Computed values

metathesis reaction TiI₄ + SiH₂Cl₂ → TiHI₃ + SiHCl₂I in the gas phase by r2SCAN-D4//ωB97X-D3(BJ) (remark: not checked against measurements) => enthalpy of activation at 298 K (singlet pathway, from separated reactants) 107.5 kJ mol⁻¹
zincite (zinc oxide), Sb atom occupying a Zn lattice site, charge +2, spin 1/2, about C3v symmetry, nucleus: Zn with 4 O at 1.93 to 2.11 Å, 3.31 Å from the atom with the most spin, mean of 3 alike by DFT-HSE06 (remark: this charge is never the stable one; the isotropic part lacks core polarization) => smallest-magnitude principal value of the ⁶⁷Zn hyperfine tensor 0.14 MHz, intermediate-magnitude principal value of the ⁶⁷Zn hyperfine tensor -0.78 MHz, ⁶⁷Zn principal hyperfine coupling constant (largest in magnitude) -0.79 MHz
bare TiN(100), reaction MoCl5 → MoCl4* + Cl* at a full inhibitor layer of butylphosphonic acid (bound by BuPO3H2 → PC4H10O3* + ½ H2; 5.6 per nm²), less one molecule per cell,, 1.78 nm² cell, gas at 10 Pa by transition-state theory on r2SCAN+rVV10 (remark: not checked against measurements; a product has no bond to the surface, and might desorb; an unconfirmed saddle; each molecule is taken to wait as the bound ion; with estimated vibrations) => log10(k_rev/s⁻¹) at 400 °C 4.4
zinc-blende cadmium telluride (No. 216), H interstitial next to an As atom occupying a Te lattice site, charge 0, C3v symmetry, local vibrational mode: the highest of 3, mainly a stretch of As-H by DFT-r2SCAN => kinetic energy distribution (KED) fraction for the H atom in the defect 0.99, angular deviation from ⟨111⟩ of the motion of the hydrogen atom in the defect 0 °
hexagonal WAl₅ (No. 182) by PBEsol + defect scattering theory (remark: not checked against measurements; only the initial slope, as a whole at.% may add far less) => Δρ0 per at.% excess Al, Al_W antisite-compensated, dilute limit 111 uOhm cm, Δρ0 per at.% excess W, W_Al(2b) antisite-compensated, dilute limit 55.3 uOhm cm
first intermediate in the aqueous cleavage of the Si-N bond of Si(NH2)2F-NHSiH3 (a cluster model of silicon nitride) by F⁻ with NH4⁺, 3 further explicit waters, etchant at 1 mol/L, its parts already together, associative path; at this point: adduct by ωB97M-V/SMD//B3LYP-D4 => Wiberg bond index of the Si–N bond to the leaving group 0.73, IAO atomic charge at the Si centre 1.83 e, partial charge on the leaving nitrogen from intrinsic atomic orbital analysis -1.19 e
wurtzite-structure BeO with 41.7% of its cation sites occupied by Zn, no applied stress, one SQS realization with cell contents Be₂₈Zn₂₀O₄₈ by r2SCAN+rVV10 => effective coordination number of Be 3.9, mean interatomic distance from Be to its bonded neighbors 1.674 Å, effective coordination number of Zn 4.0, mean interatomic distance from Zn to its bonded neighbors 1.935 Å, effective coordination number of O 3.3, mean interatomic distance from O to its bonded neighbors 1.730 Å
OH-terminated amorphous SiO₂ (4.1 OH nm⁻²), etch step (*O)3SiF + NH3(g) → (*O)2SiF(NH2) + *OH (NH3 breaking the Si-O back bond), at the Si atom initially bonded to one F (1.58 Å) and three O (1.60, 1.61, 1.63 Å), 1.61 Å bond cleaved, 1.45 nm² surface cell by r2SCAN+rVV10 (remark: one patch of a glass that a learned potential made; one site of one small amorphous model; the reference surface relaxed to a lower form; the surface is metastable, as it has a lower form; charges from the smooth valence density) => net charge of the gas-derived atoms from Bader analysis of the adsorbed product state -0.02 e
β-Si₃N₄(0001) (6.0 NH₂/nm², 6.0 NH/nm²), Cl atom (in ClH3NSi; bonded to Si) of the adsorbed product of the step N-SiHCl2* + NH3 → N-SiHCl(NH2)* + HCl (earlier: SiHCl3 binds at N-H and loses Cl as HCl), coverage 0.67 × 10¹⁴ cm⁻² by r2SCAN ΔSCF on r2SCAN+rVV10 geometries (remark: its lab check passed, but had no case like this; the product may have lower forms) => Cl 2p3/2 core ionization energy (relative to the vacuum level of the surface with no adsorbate, calibrated using one experimental peak) 204.03 eV
the gas-phase reaction AsH2(OH) → AsH + H2O by PBE0-D3(BJ) (remark: not checked against measurements; the products need a change of spin) => one-step enthalpic barrier at 298 K 211.7 kJ mol⁻¹, entropy of activation at 298 K and 1 bar (one step) 6 J/(mol K)
decomposition of surface-bound WCl₆ to surface-bound WCl₅ and chlorine adatom on W(110) by RPBE//rev-vdW-DF2 (remark: this method puts whole depositions too far uphill) => ΔrE for separately adsorbed species -3.22 eV
orthorhombic disilicon dinitride oxide (Si₂ON₂) (No. 36), Pt atom occupying a Si lattice site by r2SCAN with HSE06 band edges (remark: such peaks were too low in GaN) => emission peak energy for radiative electron capture in charge state 0 3.29 eV
OH-terminated m-HfO₂(1̄11) (terminal OH: 2.3 nm⁻², bridging OH: 2.3 nm⁻²), C atom (bonded to 2 H, N and C; one of 4 alike) of intact adsorbed Hf(NEtMe)4, coverage 0.76 × 10¹⁴ cm⁻² by r2SCAN+rVV10 => shortest C-H bond distance 1.08 Å, d_max(C–H) 1.10 Å, C-N bond distance 1.46 Å, internuclear distance of the carbon-carbon bond 1.53 Å, vertical offset Δz from the highest non-H atom of the pre-adsorption surface 4.2 Å
reaction Al(CH2CHCH2)(N(CH3)2)* → Al(N(CH3)2)* + CH2CHCH2* on Al/Co-terminated CoAl(110) by r2SCAN+rVV10//rev-vdW-DF2 (remark: the same calculation in rev-vdW-DF2 missed its lab check; the slab's lower magnetic state isn't used) => activation energy from the adsorbed reactant 0.14 eV
the aqueous half-reaction [SnF3(H2O)3]⁺ + 2 e⁻ ⇌ [SnF3]⁻ + 3 H2O by PBE0-D3(BJ)/SMD//B3LYP-D4 with no outer waters and a literature proton hydration energy (remark: the same calculation in ωB97M-V/SMD missed its lab check; the method's mean absolute error on like measurements is 0.38 V) => standard reduction potential E° versus the standard hydrogen electrode 0.50 V
Al substituting for Sc at the Σ3 (112)[1-10] symmetric tilt grain boundary in L12 Al3Sc, GB solute coverage = 0.61 atoms nm⁻² by DFT-PBEsol (remark: not checked against measurements) => segregation energy from the same sort of site in bulk Al₃Sc (negative if bound) at the most stable site -1.68 eV
gas-phase dissociation Ir(hfac)(CO)2 → Ir(hfac)(CO) + CO, hfac: hexafluoroacetylacetonato by ωB97M-V//ωB97X-D3(BJ) (remark: not checked against measurements) => bond strength (BDE, 0 K) 2.83 eV
first intermediate in the aqueous cleavage of the Si-H bond of SiF3-H by HF, 3 further explicit waters, etchant at 1 mol/L, associative path; at this point: adduct by B3LYP-D4/C-PCM => internuclear distance of the scissile Si–H bond to the leaving group 1.468 Å
gas-phase ion-pair formation e⁻ + Hf(iPr)(OMe)3 → Hf(OMe)3⁺ + iPr⁻ + e⁻ by B2GP-PLYP-D3(BJ)//ωB97X-D3(BJ) (remark: not checked against measurements) => 0 K thermochemical limit for the reaction 9.22 eV
the gas-phase reaction Al(NMe2)3 → AlH(NMe2)2 + MeN=CH2 by PBE0-D3(BJ) (remark: not checked against measurements; the saddle lies below the separated products) => one-step enthalpic barrier at 298 K 174.6 kJ mol⁻¹, entropy of activation at 298 K and 1 bar (one step) 14 J/(mol K)
gas-phase dissociative ionization e⁻ + GeMeBr → GeMe⁺ + Br + 2 e⁻ by PBE0-D3(BJ)//ωB97X-D3(BJ) (remark: not checked against measurements) => 0 K thermochemical limit for the reaction 10.62 eV
am-InGaZnO₄, O atom (bonded to 1 In, 1 Ga and 1 Zn; 2.96 Å from the defect) at an O vacancy holding one H (charge -1; as H on metal; the missing O was bonded to 1 In, 1 Ga and 1 Zn; nearest metals Zn at 2.0 Å, In at 2.1 Å, Ga at 2.2 Å, Ga at 2.6 Å and Ga at 2.9 Å) by DFT-r2SCAN (remark: such values missed their lab check; a learned potential made the glass; it may ionize in a larger cell; metals trap two of the electrons, and in HSE06 such forms are almost never as stable as charge +1) => ¹⁷O NMR quadrupolar coupling parameter C_Q 5.52 MHz, electric field gradient asymmetry parameter 0.50
aqueous-phase scission of the gallium–nitrogen bond in GaCl₂(H₂O)-NH₂ (a molecular model for GaN) by HBr, explicit solvation by 3 extra waters, 1 molar etchant in preassociated form, bond from metal to entering group formed first by PBE0-D3(BJ)/SMD//B3LYP-D4 (remark: this method missed its lab check; includes the metal's uptake of water; the metal may hold too few waters) => reactant-complex free energy at 25 °C, referenced to the free reactants -9.9 kJ mol⁻¹, G(TS1) − G(separated reactants) for Ga–Br formation at 25 °C 21.3 kJ mol⁻¹, intermediate free energy referenced to the free reactants (bond not yet broken, entering group other than water bonded to the metal, 25 °C) -9.7 kJ mol⁻¹, Gibbs free energy of TS2 (Ga–N bond cleavage with H transfer) relative to the separated reactants at 25 °C 42.8 kJ mol⁻¹, product-complex free energy at 25 °C, referenced to the free reactants -25.3 kJ mol⁻¹
bare Co(0001), reaction Ru(EtCp)2 → Ru(EtCp)* + EtCp* (Ru(EtCp)2 = bis(ethylcyclopentadienyl)ruthenium) at a full inhibitor layer of acetylacetone (enol) (bound by Hacac → C5H7O2* + ½ H2; 2.7 per nm²), 1.47 nm² cell, gas at 10 Pa by transition-state theory on r2SCAN+rVV10 (remark: not checked against measurements; from a constrained structure, not a true saddle; with estimated vibrations) => log10(ν / s⁻¹) of the reaction out of the adsorbed state at 250 °C 13.1, log k (base 10, k in s⁻¹) for the surface reaction from the adsorbed state at 250 °C -38.0
cubic cobalt monosilicide (CoSi) (No. 198), Co self-interstitial by DFT-PBEsol (remark: the same calculation in r2SCAN missed its lab check on diffusion in compounds) => activation energy for migration 1.29 eV, Ea of diffusion including the defect formation energy, stoichiometric compound at 300 °C 5.82 eV
layer of SiH₃ adsorbed on the scandium/silicon-terminated (010) facet of ScSi (indexed with c < a < b), supercell area of 1.16 nm² by rev-vdW-DF2 => work function at a coverage of 0.9 per nm² 3.61 eV, average Bader charge per adsorbate at a coverage of 0.9 nm⁻² -0.69 e, work function at a coverage of 1.7 per nm² 3.90 eV, average Bader charge per adsorbate at a coverage of 1.7 nm⁻² -0.88 e, work function at a coverage of 2.6 per nm² 4.35 eV, average Bader charge per adsorbate at a coverage of 2.6 nm⁻² -0.75 e
anatase TiO₂ co-doped with 1 Ba on Ti and 2 F on O sites per 8 formula units, lowest-energy configuration in the search, zero-stress geometry, symmetry P4̄2m, a ≤ b along the parent anatase axes, single-domain crystal at constant strain, 0 K by r2SCAN+rVV10 with PBEsol's Born charges and ε∞ (remark: this method missed its lab check) => dielectric constant along b between fields of ±1 MV/cm 46.7, change in polarization along b on applying 1 MV/cm 4.05 μC/cm2, stored energy density at 1 MV/cm along the b axis 2.01 J/cm³
dissociation of gaseous GeH₃(CF₃) into GeH₃ and CF₃ by PBE0-D3(BJ)//ωB97X-D3(BJ) (remark: not checked against measurements) => bond strength (BDE, 0 K) 3.11 eV
cubic carbon (C) (No. 227), substitutional N on the C site at the 30° Shockley partial dislocation, Burgers vector 1/6⟨112⟩, line along ⟨110⟩, glide plane (111), core structure: glide set, with its core atoms paired along the line, one defect per 10.1 Å of line by DFT-r2SCAN (remark: this method missed its lab check in Si) => defect–dislocation interaction energy at EF = Eg/2 above the VBM, attraction counted as positive, charge 0 at the core and +1 in bulk 2.33 eV, segregation energy to the dislocation for charge state +1, sign chosen so that positive means attraction 0.75 eV, segregation energy to the dislocation for charge state 0, sign chosen so that positive means attraction 2.94 eV, segregation energy to the dislocation for charge state -1, sign chosen so that positive means attraction 4.07 eV
surface reaction HF(ads) → F(ads) + H(ads) on Si-terminated t-WSi₂(112), t = tetragonal by r2SCAN+rVV10//rev-vdW-DF2 (remark: the same calculation in rev-vdW-DF2 missed its lab check) => activation energy from the adsorbed reactant 0.29 eV, ETS − E(gas-phase reactant) -0.01 eV
decomposition of surface-bound CH₃N(CH₃)CHO to surface-bound CH₃N(CH)CH₃ and oxygen adatom on Cu(111) by RPBE//rev-vdW-DF2 (remark: the reactant is unbound in this method, so this means little) => activation energy from the adsorbed reactant 1.95 eV
B_ad on the (110) face of Ta, 1.6 boron atoms per square nanometre, energetically most favourable site by BEEF-vdW on rescaled rev-vdW-DF2 geometries (remark: the same calculation in rev-vdW-DF2 missed its lab check on pure metals) => boron adsorption energy ΔE_ads referenced to BH₃(g) − 3/2 H₂(g) (negative values are exothermic) -0.97 eV